With rev-vdW-DF2//r2SCAN+rVV10, we obtain for a-HfO2 (6.7 OH/nm²) with 6.7 HCl/nm² adsorbed (1.20 nm² surface cell) (remark: a rebuilt layer, which a real surface needn't reach; one patch of a glass that a learned potential made) a surface-modification-induced change in vacuum level relative to the electrostatic potential at the slab center of 1.52 eV.
With r2SCAN+rVV10, we obtain for F-doped monolayer MoS2, F substituting for S at 1.4 nm⁻² (1.40 nm² surface cell) a surface-modification-induced change in vacuum level relative to the electrostatic potential at the slab center of 0.07 eV.
With r2SCAN+rVV10, we obtain for a rearranged form of bare β-Si3N4(0001), after replacing 2 N by 3 O at 2.0 places per nm² (1.50 nm² surface cell) (remark: a rebuilt layer, which a real surface needn't reach) a surface-modification-induced change in vacuum level relative to the electrostatic potential at the slab center of 0.31 eV.
Calculations on Si(111), with one Cl on each top Si atom, after adsorbing 10.4 Cl per nm² (1.15 nm² cell) with rev-vdW-DF2//r2SCAN+rVV10 (remark: a rebuilt layer, which a real surface needn't reach; r2SCAN+rVV10 missed its lab check on level shifts) yield a surface-modification-induced change in vacuum level relative to the electrostatic potential at the slab center of 0.19 eV.
With rev-vdW-DF2//r2SCAN+rVV10, we obtain for Br-substituted, initially bare wurtzite ZnO(10-10) (6.0 O nm⁻² removed, 2 Br added per O removed) (1.34 nm² surface cell) a surface-modification-induced change in vacuum level relative to the electrostatic potential at the slab center of 1.09 eV.
With HSE06//r2SCAN+rVV10, we obtain for HF/a-Al2O3 (coverage 9.9 nm⁻², clean starting surface) (1.11 nm² surface cell) (remark: a rebuilt layer, which a real surface needn't reach; one patch of a glass that a learned potential made; the slab may be too thin) a surface-modification-induced change in vacuum level relative to the electrostatic potential at the slab center of 0.13 eV.
Calculations on hydroxylated low-cristobalite SiO2(101) with 4.9 non-geminal silanols per nm², after 0.6 HF per nm² have adsorbed (1.63 nm² surface cell) with HSE06//r2SCAN+rVV10 yield a surface-modification-induced change in vacuum level relative to the electrostatic potential at the slab center of 0.16 eV.
Calculations on InGaZnO4 (amorphous, initially bare) after O → S substitution at 0.9 nm⁻² (1.16 nm² surface cell) with rev-vdW-DF2//r2SCAN+rVV10 (remark: one patch of a glass that a learned potential made) yield a surface-modification-induced change in vacuum level relative to the electrostatic potential at the slab center of 0.07 eV.
Calculations on F-terminated rutile SnO2(110) (terminal fluorine 4.7 nm⁻², bridging fluorine 4.7 nm⁻²) with HF then adsorbed at a coverage of 0.8 nm⁻² (1.29 nm² surface cell) with HSE06//r2SCAN+rVV10 (remark: sensitive to the slab's thickness) yield a surface-modification-induced change in vacuum level relative to the electrostatic potential at the slab center of 0.00 eV.
Calculations on hydroxylated β-Ga2O3(010), with 5.8 terminal OH and 5.8 bridging OH per nm², after replacing 2.9 OH per nm² by Cl (1.37 nm² cell) with rev-vdW-DF2//r2SCAN+rVV10 yield a surface-modification-induced change in vacuum level relative to the electrostatic potential at the slab center of 0.90 eV.
With rev-vdW-DF2//r2SCAN+rVV10, we obtain for initially bare Si0.5Ge0.5(100), with buckled dimers (p(2×2)), after adsorbing 13.1 Br per nm² (1.23 nm² surface cell) (remark: a rebuilt layer, which a real surface needn't reach; one random arrangement of the alloy; r2SCAN+rVV10 missed its lab check on level shifts) a surface-modification-induced change in vacuum level relative to the electrostatic potential at the slab center of 0.79 eV.
Calculations on hydroxylated monoclinic ZrO2(-111), with 4.5 bridging OH per nm², after adsorbing 4.5 HCl per nm² (1.33 nm² cell) with rev-vdW-DF2//r2SCAN+rVV10 (remark: a rebuilt layer, which a real surface needn't reach) yield a surface-modification-induced change in vacuum level relative to the electrostatic potential at the slab center of 1.49 eV.
Calculations on AlN(10-10), with one NH2 on each top Al and one H on each top N, after replacing 4.3 NH2 per nm² by F (0.93 nm² cell) with rev-vdW-DF2//r2SCAN+rVV10 yield a surface-modification-induced change in vacuum level relative to the electrostatic potential at the slab center of 1.37 eV.
With HSE06//r2SCAN+rVV10, we obtain for initially bare anatase TiO2(101), after adsorbing 3.4 HCl per nm² (1.16 nm² cell) a surface-modification-induced change in vacuum level relative to the electrostatic potential at the slab center of 0.73 eV.
Calculations on Cl-covered Ge(100) at 6.3 Cl atoms/nm², starting from the clean p(2×2) buckled-dimer surface (1.28 nm² surface cell) with r2SCAN+rVV10 (remark: this method missed its lab check on level shifts) yield a surface-modification-induced change in vacuum level relative to the electrostatic potential at the slab center of 1.38 eV.
Calculations on surface-fluorinated MgO(111) with an initial bridging F density of 13.1 nm⁻² and 2 additional F in place of each of 6.6 O per nm² (0.92 nm² surface cell) with RPBE//r2SCAN+rVV10 (remark: a rebuilt layer, which a real surface needn't reach) yield a surface-modification-induced change in vacuum level relative to the electrostatic potential at the slab center of 0.51 eV.